According to PET-OMat-S (machine-learned potential), SrBaAsCl (P4/mmm, tetragonal) has an energy of formation of -1.69 eV/atom.